{"compound": "(0 0 1)-oriented ScNbB3 surface", "space_group": "Cmcm", "system": "thickness t = 10.9 Å", "method": "HSE06", "remark": "doubtful: it includes the strain energy of another functional's geometry", "surface energy [J/m^2]": 3.50}
{"compound": "Zr4C2SiSn", "space_group": "P-6m2", "system": "neutral C vacancy, 32-atom cell", "method": "r²SCAN", "average outward relaxation of the first-neighbor shell around the defect [angstrom]": 0.067, "max. displacement of host atoms [angstrom]": 0.073}